Computed values

orthorhombic GaB4P4Sb (No. 44) by r²SCAN+SOC → density of states within about 0.4 eV of the Fermi energy 0.030 states/eV per atom
rhombohedral Ge3Te4 (No. 166) by r²SCAN+rVV10+SOC → density of states within about 0.4 eV of the Fermi energy 0.477 states/eV per atom
rhombohedral Co4Pt2Cu (No. 166), (11-20) slab, slab thickness = 6.5 Å by r2SCAN → density of states within about 0.2 eV of the Fermi energy 0.730 states/eV per atom, degree of spin polarisation around EF -61.37 %, largest local spin magnetic moment μ_spin 2.089 μB
Mg2ZrTiO6 (P21/c) by MACE-MPA-0 (machine-learned potential) → volume per atom 11 Å³/atom
rhombohedral Te2Se (No. 160) by HSEsol (remark: doubtful) → electron effective mass m* 0.12 m_0
monoclinic UCrO4 (No. 14), (001) slab, slab thickness = 10.7 Å by PBEsol+SOC → E_vac − E_CBM 3.5 eV
tetragonal Cu2CdO4 (No. 88), nitrogen replacing oxygen (N_O), 1 out of 16 by r2SCAN → cell length a 5.658 Å, c-axis lattice parameter 9.358 Å, mean dopant–neighbour distance over the 2 closest atoms 1.822 Å, atomic volume change ΔΩ/Ω0 0.396 %
cubic MgRh2Al (No. 225), neutral magnesium vacancy defect (Vac_Mg), 32-site supercell, all Δμ = 0 relative to the elemental phases by PBEsol (remark: doubtful) → formation energy E_f 3.0 eV
Mo3S2SeTe3 (Cm) by rVV10 → directionally averaged hole effective mass (harmonic mean) 1.168 m_0, arithmetic mean of the Voigt and Reuss shear moduli 21.06 GPa, E_VRH 54.93 GPa, Poisson's ratio νH in the Hill approximation 0.304
ScIn2AlN4 (R3m), (11-20) surface, 4.7 Å film by PBEsol → surface energy 2.2 J m-2
wurtzite-derived beryllium silicon nitride, selenium replacing nitrogen (Se_N) (site 2 of 2), 1 out of 32 by r²SCAN+D3(BJ) (remark: doubtful: it includes the strain energy of another functional's geometry) → substitution energy 7.4 eV
B2 CoFe (Pm-3m), Au substituting for Fe, 1 in 16 by PBEsol → cell length a 2.818 Å, mean dopant–neighbour distance over the 8 closest atoms 2.547 Å, atomic volume change ΔΩ/Ω0 1.720 %
monoclinic LaSeO3F (No. 11), (010) slab, slab thickness = 3.7 Å by HSE06 → calculated minimum vertical band gap 5.380 eV
Hg2Mo2O7 (P-1), Cd substituting for Hg (site 2 of 2), 1 in 8 by HSE06 → cell length a 7.057 Å, b lattice parameter 7.288 Å, c-axis lattice parameter 8.337 Å, average distance from the dopant atom to the nearest neighboring atom 2.119 Å, atomic volume change ΔΩ/Ω0 -0.941 %
monoclinic Ga6As5Sb (No. 6), neutral copper at an interstitial site (Cu_i), supercell of 48 atoms by r²SCAN+D3(BJ)-ATM → calculated widest DOS gap near the Fermi level EF 0.451 eV, calculated HOMO-LUMO energy gap ΔEHL 0.000 eV
monoclinic ordered AlAs0.6Sb0.4 (No. 8), tellurium replacing antimony (Te_Sb), 1 out of 6 by HSE06 → calculated widest DOS gap near the Fermi level EF 1.433 eV, calculated HOMO-LUMO energy gap ΔEHL 0.000 eV
monoclinic ordered Ga0.5Al0.5As0.75Sb0.25 (No. 8) by AM05 → calculated electronic band gap 0.0 eV
Pt5AlSn (P4/mmm), neutral Sn-on-Pt antisite (11-fold site), 28-atom cell by r2SCAN → density of states within about 0.4 eV of the Fermi energy 0.244 states/eV per atom
monoclinic Hf2VTe6 (No. 12) by PBEsol+DMFT → largest persistent d-electron local moment in the paramagnet 1.851 μB, maximum instantaneous local moment of a d shell 2.434 μB, quasiparticle mass renormalization 2.637
trigonal SrY2S3 (No. 164), (11-20) slab, slab thickness = 4.0 Å by PBEsol → calculated electronic band gap 0.0 eV
orthorhombic FeIrB (No. 43) by PBEsol+DMFT → largest persistent d-electron local moment in the paramagnet 2.184 μB, maximum instantaneous local moment of a d shell 2.564 μB
monoclinic Y2IrGe (No. 11), (010) slab, slab thickness = 8.2 Å by LDA (remark: doubtful: it includes the strain energy of another functional's geometry) → surface energy 1.5 J m-2
hexagonal LaGa3 (No. 194) by LDA → density of states within about 0.4 eV of the Fermi energy 0.331 states/eV per atom
TiSi2-type RuAl2, molybdenum replacing ruthenium (Mo_Ru), 1 out of 8 by r2SCAN (remark: doubtful: the moment doesn't fit the electron count, so bands are partly filled on this k-mesh) → M_tot per cell 1.187 μB, largest local spin magnetic moment μ_spin 0.557 μB
tetragonal Mg2Rh5AlB2 (No. 127) by HSE06 → C33 440.6 GPa, C44 95.10 GPa, Poisson's ratio νH in the Hill approximation 0.271
LaZn2In, (001) slab, film thickness ~8 Å, plane indexed on the ordered lattice, Al replacing the outermost In atoms by HSE06 → workfunction 3.2 eV
WAlO4 (C2/m), Fe substituting for Al, 1 in 8 by LDA+U → M_tot per cell 4.998 μB, largest local spin magnetic moment μ_spin 4.064 μB
monoclinic Pb3Cd3S4Se2 (No. 8), neutral sulfur antisite on the selenium site (S_Se) (next to 3 Cd and 1 Pb), 36-site supercell, all Δμ = 0 relative to the elemental phases by PET-MAD-S 1.6 (machine-learned potential) → formation energy E_f -0.2 eV
monoclinic V4W5 (No. 12), (001) slab, slab thickness = 13.0 Å by HSE06 → density of states within about 0.2 eV of the Fermi energy 0.549 states/eV per atom
monoclinic LaCu6In6 (No. 12), gold replacing copper (Au_Cu) (site 1 of 2), 1 out of 12 by r2SCAN → substitution energy -0.6 eV
double perovskite Ca2NiWO6, platinum replacing nickel (Pt_Ni), 1 out of 4 by HSE06 → calculated widest DOS gap near the Fermi level EF 1.825 eV, calculated HOMO-LUMO energy gap ΔEHL 1.825 eV, M_tot per cell 6 μB, largest local spin magnetic moment μ_spin 1.754 μB
Zr2MnPt9 (P4/mmm), neutral N interstitial, 24-atom cell, from the pure elements by r2SCAN → formation energy E_f 2.8 eV